Crystal, System, Theory, Remark, Result
clean W(110) surface, "MoCl5 adsorbed on a full inhibitor layer of (dimethylamino)dimethyl(3,3,3-trifluoropropyl)silane (bound by SiMe2(C2H4CF3)(NMe2) → SiC6H13NF3* + CH3*; 1.3 per nm²), 1.48 nm² cell", transition-state theory on rev-vdW-DF2//r²SCAN+rVV10, "not checked against measurements; the inhibitors move aside, over an unknown barrier; with estimated vibrations", kB T² d ln k_des/dT for molecular desorption at 400 °C 5.29 eV; log10 of the first-order rate constant for molecular desorption in s⁻¹ at 250 °C -32.3; log10 of the first-order rate constant for molecular desorption in s⁻¹ at 400 °C -20.9; log10 of the first-order rate constant for molecular desorption in s⁻¹ at 550 °C -13.7
clean Ru(0001) surface, "bis(ethylcyclopentadienyl)ruthenium adsorbed on a full inhibitor layer of p-toluidine (bound by toluidine → C7H8N* + ½ H2; 1.9 per nm²), less one molecule per cell,, 1.57 nm² cell", transition-state theory on rev-vdW-DF2//r²SCAN+rVV10, not checked against measurements; with estimated vibrations, kB T² d ln k_des/dT for molecular desorption at 250 °C 2.21 eV; log10 of the first-order rate constant for molecular desorption in s⁻¹ at 150 °C -7.8; log10 of the first-order rate constant for molecular desorption in s⁻¹ at 250 °C -2.8; log10 of the first-order rate constant for molecular desorption in s⁻¹ at 350 °C 0.6
a-HfO2 slab with 6.7 surface OH per nm², "GaCl3 adsorbed on a full inhibitor layer of aniline (bound by aniline + OH* → C6H6N* + H2O; 4.2 per nm²), less one molecule per cell,, 1.19 nm² cell", transition-state theory on HSE06-D3(BJ)//r²SCAN+rVV10, not checked against measurements; one patch of a glass that a learned potential made; with estimated vibrations, kB T² d ln k_des/dT for molecular desorption at 250 °C 1.22 eV; log10 of the first-order rate constant for molecular desorption in s⁻¹ at 150 °C 3.3; log10 of the first-order rate constant for molecular desorption in s⁻¹ at 250 °C 6.1; log10 of the first-order rate constant for molecular desorption in s⁻¹ at 350 °C 8.0
bare TiN(100) surface, "bis(1-dimethylamino-2-propoxo)copper adsorbed, 1.78 nm² cell", transition-state theory on optB88-vdW//r²SCAN+rVV10, not checked against measurements; the adsorbed molecule has a nearly broken bond, kB T² d ln k_des/dT for molecular desorption at 250 °C 4.28 eV; log10 of the first-order rate constant for molecular desorption in s⁻¹ at 150 °C -31.0; log10 of the first-order rate constant for molecular desorption in s⁻¹ at 250 °C -21.2; log10 of the first-order rate constant for molecular desorption in s⁻¹ at 350 °C -14.6; log10 of the first-order rate constant for molecular desorption in s⁻¹ at 450 °C -9.9
clean Rh(111) surface, "MoF6 adsorbed, 0.99 nm² cell", transition-state theory on r²SCAN+rVV10, r2SCAN+rVV10's magnetism here may be an artefact, "kB T² d ln k_des/dT for molecular desorption at 250 °C 1.50 eV; log10 A (s⁻¹), molecular desorption, 250 °C 15.5; log10 of the first-order rate constant for molecular desorption in s⁻¹ at 150 °C -2.3; log10 of the first-order rate constant for molecular desorption in s⁻¹ at 250 °C 1.1; log10 of the first-order rate constant for molecular desorption in s⁻¹ at 350 °C 3.4; log10 of the first-order rate constant for molecular desorption in s⁻¹ at 450 °C 5.1"
(101) surface of α-cristobalite SiO2 at a coverage of 4.9 NH2 nm⁻², "MoOCl4 adsorbed, 1.63 nm² cell", transition-state theory on rev-vdW-DF2//r²SCAN+rVV10, "not checked against measurements; the slab has a lower form; the surface is metastable, as it has a lower form", kB T² d ln k_des/dT for molecular desorption at 250 °C 0.96 eV; log10 of the first-order rate constant for molecular desorption in s⁻¹ at 150 °C 6.1; log10 of the first-order rate constant for molecular desorption in s⁻¹ at 250 °C 8.3; log10 of the first-order rate constant for molecular desorption in s⁻¹ at 350 °C 9.8; log10 of the first-order rate constant for molecular desorption in s⁻¹ at 450 °C 10.9
"model ruthenium native oxide, disordered RuO2 on Ru(0001), OH density 3.8 per nm²", "tricarbonyl(trimethylenemethane)ruthenium adsorbed on a full inhibitor layer of pyridine (bound by pyridine → pyridine*; 1.9 per nm²), less one molecule per cell,, 1.57 nm² cell", transition-state theory on optB88-vdW//r²SCAN+rVV10, not checked against measurements; its electronic state is in doubt; one patch of a glass that a learned potential made; with estimated vibrations, kB T² d ln k_des/dT for molecular desorption at 250 °C 1.18 eV; log10 of the first-order rate constant for molecular desorption in s⁻¹ at 150 °C 4.1; log10 of the first-order rate constant for molecular desorption in s⁻¹ at 250 °C 6.8; log10 of the first-order rate constant for molecular desorption in s⁻¹ at 350 °C 8.6
bare C54-TiSi2(001), "(2,4-dimethylpentadienyl)(ethylcyclopentadienyl)ruthenium adsorbed, 1.57 nm² cell", transition-state theory on rev-vdW-DF2//r²SCAN+rVV10, not checked against measurements; its electronic state is in doubt; the adsorbed molecule has a nearly broken bond; the slab has a lower form, kB T² d ln k_des/dT for molecular desorption at 250 °C 2.67 eV; log10 of the first-order rate constant for molecular desorption in s⁻¹ at 150 °C -12.8; log10 of the first-order rate constant for molecular desorption in s⁻¹ at 250 °C -6.7; log10 of the first-order rate constant for molecular desorption in s⁻¹ at 350 °C -2.6; log10 of the first-order rate constant for molecular desorption in s⁻¹ at 450 °C 0.4